DFT results

| crystal | space group | system | functional | remark | result |
|---|---|---|---|---|---|
| InGaZnO4 (indium gallium zinc oxide) | P2/m | rhodium incorporated on the gallium sublattice (Rh_Ga), Ga and Zn ordered in rows, charge +1, spin 1/2, about Cs symmetry, nucleus: Ga with 4 O at 1.88 to 1.91 Å, 3.15 Å from the atom with the most spin | r2SCAN on HSE06 geometries | - | net spin on the atom (in its Voronoi cell) -0.002 electrons |
| methylated amorphous SiO2 (a model of SiOCH), with 2.8 Si-CH3 and 1.4 OH per nm² | - | B2H6 adsorbed, 1.45 nm² cell, gas at 10 Pa | transition-state theory on HSE06-D3(BJ)//r2SCAN+rVV10 | not checked against measurements; one patch of a glass that a learned potential made; the slab may have a lower form | log10 of the equilibrium fractional coverage by the intact molecule, ignoring reactions (250 °C) -6.7 |
| 3-layer stack of GaSe in AbbA CaaC AbbA stacking | - | stacking listed bottom to top, anions in uppercase | rev-vdW-DF2 | not checked against measurements | valence band maximum relative to the vacuum above -5.523 eV; conduction band minimum relative to the vacuum above -4.370 eV |
| hexagonal La2O3 | - | gadolinium incorporated on the lanthanum sublattice (Gd_La), using elemental reference phases for the atomic chemical potentials | r2SCAN with HSE06 band edges | the guest's 4f shell is frozen; not checked against measurements | formation energy with Fermi level in mid gap 0.01 eV; most stable charge with Fermi level in mid gap 0.00 e |
| gold (100) surface, bare before adsorption, with 11.9 × 10¹⁴ Br atoms/cm² adsorbed | - | 1.34 nm² slab cell | r2SCAN+rVV10 | a rebuilt layer, which a real surface needn't reach; this method missed its lab check on level shifts | work function 6.21 eV; change in work function from the unmodified surface 1.09 eV |
| gas-phase reaction Hf(CH3O)3Cp + B(OH)(OSiH3)2 → Hf(OB(OSiH3)2)(CH3O)3 + CpH | - | second reactant: a molecular model of boron's hydroxyl; surface modeled: silica | transition-state theory with Eckart tunneling on PBE0-D3(BJ)//ωB97X-D3(BJ) | not checked against measurements; another of the model's groups binds in the highest saddle, which may lie too low; part of the path wasn't followed, so the barrier may be higher | log10 of the rate constant in cm³ molecule⁻¹ s⁻¹ (100 °C, high-pressure limit) -22.9; log10 of the rate constant in cm³ molecule⁻¹ s⁻¹ (200 °C, high-pressure limit) -21.7; log10 of the rate constant in cm³ molecule⁻¹ s⁻¹ (300 °C, high-pressure limit) -20.9; log10 of the rate constant in cm³ molecule⁻¹ s⁻¹ (400 °C, high-pressure limit) -20.2 |
| bare (010) surface of NiSi (space group Pnma, b < a and b < c) | - | C atom (in CH3; bonded to 3 H, and to Si of the surface) of reacted ZnMe2 (split into CH3Zn (on Ni and Si) and CH3 (on Si)), adsorbed at an areal density of 0.89/nm² | r2SCAN on r2SCAN+rVV10 geometries | the thin slab distorts; the surface is metastable, as it has a lower form; other products may be lower | Bader charge of C (ground state) -0.70 e; Bader charge of C (with the core hole, counting its charge) -1.41 e; adsorbate's gain of Bader electrons with the core hole (which overstates the charge transfer) 0.46 |
| a shorted capacitor of polar (Pca21) Hf0.5Zr0.5O2 (001) between Mo(110) electrodes | - | 8 cation planes thick, ordered alloy, at +1% biaxial strain, bcc Mo strained to fit the film, abrupt single-domain model, polarization counted from cubic fluorite | r2SCAN+rVV10 | this method missed its lab check; includes any change in the interface's bonding | change in the electron barrier on polarization switching (pointing away from the electrode minus toward it) 0.39 eV; change in the electron barrier on polarization switching (pointing away from the electrode minus toward it, scaled to a thick film) 0.41 eV; effective screening length 0.036 Å |